Simulation summary

ordered RuCl2.5I0.5 in No. 38 / LDA / near-Fermi-level density of states (DOS, window half-width ≈ 0.4 eV): 0.734 states/eV per atom